Simulation summary

Al1 O3 V1 (P21/m, no. 11), (010) facet, film 12.2 angstroms in thickness; DFT (PBEsol) (remark: not the ground state; doubtful: the cell isn't fully relaxed); electron work function: 4.02 eV
ZrRh2, (100) film, about 11 Å thick; hybrid DFT (HSE06) (remark: doubtful: this k-mesh is coarse for a metal); electron work function: 3.78 eV
Ca2 Si2 Sr1 Zn2 (R-3m, no. 166), (11-20) facet, film 8.3 angstroms in thickness; HSE12s; electron work function: 3.09 eV
Al1 Ga3 Zr3, (100) surface slab, ≈10-Å-thick layer with the outermost Al substituted by Ge, indices in the ordered crystal's lattice basis; hybrid DFT (HSE06); electron work function: 3.63 eV
Bi1 In1 S2, (100) surface slab, approximately 12 Å thick, indexed in the unit cell of the ordered structure; hybrid DFT (HSE06) (remark: doubtful); electron work function: 4.52 eV
Bi1 Pt1 Sb1 (P213, no. 198), (001) facet, film 13.2 angstroms in thickness; r2SCAN+SOC; electron work function: 4.47 eV
GaO (Imm2), (110) surface, 8.6 Å film; hybrid DFT (HSE06) (remark: doubtful); electron work function: 5.12 eV
Co3 Fe1 (I4/mmm, no. 139), (100) facet, film 3.5 angstroms in thickness; DFT (r2SCAN); electron work function: 4.48 eV
Mg5Rh4Ga2 (P-1), (001) surface, 14.9 Å film; v2-sregTM; electron work function: 4.41 eV
Mo1 Ta2 (P-3m1, no. 164), (11-20) facet, film 9.1 angstroms in thickness; DFT (LDA); electron work function: 4.46 eV
Co2 Cu5 (I4/mmm, no. 139), (101) facet, film 10.0 angstroms in thickness; vdW-DF-cx; electron work function: 4.25 eV
heazlewoodite (trinickel disulphide), (0001) facet, film 4.7 angstroms in thickness; r2SCAN+rVV10; electron work function: 5.42 eV
Ag5Al2 (R-3m), (10-11) surface, 5.0 Å film; vdW-DF-C09 (remark: doubtful: the cells may differ in a second way, such as a distortion that only some of them made, so their differences needn't come from the stated change); electron work function: 4.26 eV
Ba2In3Bi2, (100) film, about 12 Å thick (on the ordered crystal's own axes), with As for the outermost Bi; DFT (r2SCAN); electron work function: 3.22 eV
Hf3O (P6322), (11-20) surface, 8.3 Å film; hybrid DFT (HSE06); electron work function: 3.43 eV
Ge1 Ni6 Te2 (I4mm, no. 107), (100) facet, film 7.4 angstroms in thickness; DFT (r2SCAN); electron work function: 4.62 eV